DFT results

[HSE06 on r2SCAN geometries] aminated m-HfO₂(001) surface, with 3.8 nm⁻² bridging NH₂ and 3.8 nm⁻² bridging OH, recoil ejection of H from the surface, hydrogen at a depth of 1.39 Å from the slab's highest atom, attached through 1 H–O bond, recoiling perpendicularly outward, 0 K, 1.06 nm² cell (remark: not checked against measurements): frozen-atom removal energy (to take neutral H far away with every atom frozen) = 5.38 eV
[r2SCAN] clean Si(100)-p(2×2) (buckled dimers) + 0.8 HBr/nm², recoil ejection of SiBr from the surface, 1.18 nm² cell, 0 K, initial velocity along the outward normal given to the whole SiBr unit, which is anchored by 3 Si-Si bonds and whose Si sits 2.09 Å below the top atom (remark: this method missed its lab check on differences between elements' cohesive energies): frozen-atom removal energy (to take neutral SiBr far away with every atom frozen) = 6.35 eV
[r2SCAN+rVV10 on r2SCAN geometries] α-cristobalite SiO₂(101) with a single-silanol density of 4.9 nm⁻², plus 2.5 HCl/nm², recoil ejection of H3O from the surface, H₃O kicked as a whole along the outward surface normal, no covalent bonds to the surface, O 0.99 Å below the highest atom, 1.63 nm² cell, 0 K (remark: not checked against measurements; it's an ion on the surface but leaves neutral, so this includes moving an electron): frozen-atom removal energy (to take neutral H3O far away with every atom frozen) = 6.39 eV
[PBEsol on r2SCAN geometries] initially bare Ge(100), with buckled dimers (p(2×2)), then modified (added HF: 1.6 per nm²), recoil ejection of H from the surface, kick along the outward normal to the H atom, which has 1 H-Ge bond to the surface and lies 0.15 Å below the highest atom, 1.28 nm² cell at 0 K (remark: the same calculation in r2SCAN missed its lab check on differences between elements' cohesive energies): frozen-atom removal energy (to take neutral H far away with every atom frozen) = 3.12 eV
[r2SCAN+rVV10 on r2SCAN geometries] Si₀.₅Ge₀.₅(100) with Si-bonded OH and Ge-bonded H on each dimer, placed on alternate sides of the row, recoil ejection of Si(OH) from the surface, kick along the outward normal to the group Si(OH) as a whole, which has 2 Si-Ge and 1 Si-Si bonds to the surface and whose Si lies 2.13 Å below the highest atom, 1.22 nm² cell at 0 K (remark: not checked against measurements): frozen-atom removal energy (to take neutral Si(OH) far away with every atom frozen) = 6.13 eV
[r2SCAN] Br-modified Al(110) (1.1 Br nm⁻² added to the bare surface), recoil ejection of AlBr from the surface, 0.90 nm² cell, 0 K, initial velocity along the outward normal given to the whole AlBr unit, which is anchored by 7 Al-Al bonds and whose Al sits 2.32 Å below the top atom (remark: this method missed its lab check on differences between elements' cohesive energies): frozen-atom removal energy (to take neutral AlBr far away with every atom frozen) = 2.45 eV
[RPBE on r2SCAN geometries] rearranged form of amorphous InGaZnO4 with OH, then modified (added HCl: 3.4 per nm²), recoil ejection of Cl from the surface, kick along the outward normal to the Cl atom, which has 1 Cl-Zn bond to the surface and is outermost, 1.16 nm² cell at 0 K (remark: not checked against measurements; a learned potential made the glass): frozen-atom removal energy (to take neutral Cl far away with every atom frozen) = 4.09 eV
[PBEsol on r2SCAN geometries] initially bare β-Si3N4(10-10), then modified (added HF: 0.8 per nm²), recoil ejection of SiF from the surface, kick along the outward normal to the group SiF as a whole, which has 3 Si-N bonds to the surface and whose Si lies 1.58 Å below the highest atom, 1.32 nm² cell at 0 K (remark: not checked against measurements): frozen-atom removal energy (to take neutral SiF far away with every atom frozen) = 12.33 eV
[r2SCAN+rVV10 on r2SCAN geometries] AlN(0001), with NH2 on three in four of the top Al atoms and NH3 on the rest, then modified (NH2 replaced by F: 1.0 per nm²), recoil ejection of F from the surface, fluorine at a depth of 0.80 Å from the slab's highest atom, attached through 1 F–Al bond, recoiling perpendicularly outward, 0 K, 1.00 nm² cell (remark: not checked against measurements): frozen-atom removal energy (to take neutral F far away with every atom frozen) = 7.46 eV